Computed values

Formula  Symmetry  Case  Theory  Remark  Result
orthorhombic MnCuAs (copper manganese arsenide)  Pnma  oxygen interstitial  r2SCAN  may include the filling of a band, with a doubt in its output  binding energy E_b of one inserted O atom 1.07 eV
orthorhombic Hf3ZnN  Cmcm  oxygen interstitial  r2SCAN  -  binding energy E_b of one inserted O atom 4.31 eV; relaxation volume of one O interstitial 6.9 Å³; change in total magnetic moment of the cell on adding one O atom 0.00 μB
tetragonal Ca2PdIn8  P4/mmm  oxygen interstitial  r2SCAN  -  binding energy E_b of one inserted O atom 2.83 eV; relaxation volume of one O interstitial 8.7 Å³; change in total magnetic moment of the cell on adding one O atom 0.00 μB
Gd3Ga5O12 garnet  -  oxygen self-interstitial  r2SCAN  -  binding energy E_b of one inserted O atom -1.85 eV; relaxation volume of one O interstitial 9.8 Å³; change in total magnetic moment of the cell on adding one O atom 0.00 μB
MnP-type PdGe  Pnma  interstitial O  r2SCAN  -  binding energy E_b of one inserted O atom -0.03 eV; relaxation volume of one O interstitial 15.5 Å³; change in total magnetic moment of the cell on adding one O atom 0.00 μB
BaB4O7  Pnma  interstitial O  r2SCAN  -  binding energy E_b of one inserted O atom -2.34 eV; relaxation volume of one O interstitial 14.0 Å³; change in total magnetic moment of the cell on adding one O atom 0.00 μB
Ta3AlC2 MAX phase  -  oxygen interstitial  r2SCAN  -  binding energy E_b of one inserted O atom 3.64 eV; relaxation volume of one O interstitial 2.7 Å³; change in total magnetic moment of the cell on adding one O atom 0.00 μB
Li5As4  C2/m  interstitial O  PBEsol  -  binding energy E_b of one inserted O atom 2.39 eV; relaxation volume of one O interstitial 8.1 Å³; change in total magnetic moment of the cell on adding one O atom 0.00 μB
tetragonal Al8Ge  I4/mmm  oxygen interstitial  r2SCAN  sensitive to the k-mesh  binding energy E_b of one inserted O atom 3.69 eV
orthorhombic Y8Si11  Imm2  oxygen interstitial  r2SCAN  -  binding energy E_b of one inserted O atom 4.24 eV; relaxation volume of one O interstitial 7.1 Å³; change in total magnetic moment of the cell on adding one O atom 0.00 μB
β-strontium aluminate  P63  oxygen self-interstitial  r2SCAN  -  binding energy E_b of one inserted O atom -1.09 eV; relaxation volume of one O interstitial 7.9 Å³; change in total magnetic moment of the cell on adding one O atom 0.00 μB
pyrophanite (manganese titanate)  -  oxygen self-interstitial  r2SCAN+U  -  binding energy E_b of one inserted O atom -1.52 eV; relaxation volume of one O interstitial 6.7 Å³; change in total magnetic moment of the cell on adding one O atom 0.00 μB; magnitude of the volume change on inserting one O atom 6.74 Å³
orthorhombic Ti3SiN  Cmcm  oxygen interstitial  r2SCAN  -  binding energy E_b of one inserted O atom 3.07 eV; relaxation volume of one O interstitial 7.5 Å³; change in total magnetic moment of the cell on adding one O atom 0.00 μB
orthorhombic Fe7Ni5  Cmmm  oxygen interstitial  r2SCAN  -  binding energy E_b of one inserted O atom 1.22 eV; relaxation volume of one O interstitial 9.0 Å³; change in total magnetic moment of the cell on adding one O atom 0.57 μB
hexagonal InZr4N3  P63/mmc  oxygen interstitial  PBEsol  -  binding energy E_b of one inserted O atom 2.81 eV; relaxation volume of one O interstitial 9.6 Å³; change in total magnetic moment of the cell on adding one O atom 0.00 μB
monoclinic Ti3Ni7  C2/m  oxygen interstitial  r2SCAN  -  binding energy E_b of one inserted O atom 2.69 eV; relaxation volume of one O interstitial 8.1 Å³; change in total magnetic moment of the cell on adding one O atom 0.00 μB
Dy2FeSbO7  Imma  interstitial O  r2SCAN+U  4f moments left out  binding energy E_b of one inserted O atom -0.97 eV; relaxation volume of one O interstitial 10.3 Å³; change in total magnetic moment of the cell on adding one O atom 0.00 μB; magnitude of the volume change on inserting one O atom 10.3 Å³
cubic Mo3Zn2N  P4132  oxygen interstitial  r2SCAN  -  binding energy E_b of one inserted O atom 0.80 eV; relaxation volume of one O interstitial 11.1 Å³; change in total magnetic moment of the cell on adding one O atom 0.00 μB
HgZn3O4  Pmn21  interstitial O  r2SCAN  -  binding energy E_b of one inserted O atom -1.29 eV; relaxation volume of one O interstitial 11.0 Å³; change in total magnetic moment of the cell on adding one O atom 0.00 μB
Fe2CoSn  F-43m  interstitial O  r2SCAN  with a doubt in its output  binding energy E_b of one inserted O atom 0.42 eV
Co2AlSi2  P-3m1  interstitial O  r2SCAN  -  binding energy E_b of one inserted O atom 1.29 eV; relaxation volume of one O interstitial 8.6 Å³; change in total magnetic moment of the cell on adding one O atom 0.00 μB
hexagonal TaRu3  P-6m2  oxygen interstitial  r2SCAN  -  binding energy E_b of one inserted O atom 1.72 eV; relaxation volume of one O interstitial 7.1 Å³; change in total magnetic moment of the cell on adding one O atom 0.00 μB
monoclinic Hf4Co2Cd5  P2/m  oxygen interstitial  r2SCAN  -  binding energy E_b of one inserted O atom 4.01 eV; relaxation volume of one O interstitial 11.0 Å³; change in total magnetic moment of the cell on adding one O atom 0.03 μB
monoclinic Nb2V2C3  C2/m  oxygen interstitial  r2SCAN  -  binding energy E_b of one inserted O atom 2.68 eV; relaxation volume of one O interstitial 5.4 Å³; change in total magnetic moment of the cell on adding one O atom 0.00 μB
monoclinic LuAM  -  oxygen self-interstitial  r2SCAN  -  binding energy E_b of one inserted O atom -0.67 eV; relaxation volume of one O interstitial 5.7 Å³; change in total magnetic moment of the cell on adding one O atom 0.00 μB
tetragonal Nb4O5  P42/nmc  oxygen self-interstitial  r2SCAN  may include the filling of a band  binding energy E_b of one inserted O atom 3.38 eV
Ti2PtAl  I4/mmm  interstitial O  r2SCAN  -  binding energy E_b of one inserted O atom 5.55 eV; relaxation volume of one O interstitial 3.9 Å³; change in total magnetic moment of the cell on adding one O atom 0.68 μB
rhombohedral Hf3N  R-3c  oxygen interstitial  r2SCAN  -  binding energy E_b of one inserted O atom 5.27 eV; relaxation volume of one O interstitial 0.3 Å³; change in total magnetic moment of the cell on adding one O atom 0.00 μB
Cu4Si  I4/m  interstitial O  r2SCAN  -  binding energy E_b of one inserted O atom 0.59 eV; relaxation volume of one O interstitial 12.6 Å³; change in total magnetic moment of the cell on adding one O atom 0.00 μB
Hf4GaC2  Cmcm  interstitial O  r2SCAN  -  binding energy E_b of one inserted O atom 4.43 eV; relaxation volume of one O interstitial 7.8 Å³; change in total magnetic moment of the cell on adding one O atom 0.00 μB
monoclinic Ba2Au2In  C2/c  oxygen interstitial  r2SCAN  -  binding energy E_b of one inserted O atom 3.93 eV; relaxation volume of one O interstitial 6.8 Å³; change in total magnetic moment of the cell on adding one O atom 0.00 μB
L12 hafnium trialuminide  Pm-3m  oxygen interstitial  r2SCAN  -  binding energy E_b of one inserted O atom 3.12 eV; relaxation volume of one O interstitial 10.6 Å³; change in total magnetic moment of the cell on adding one O atom 0.00 μB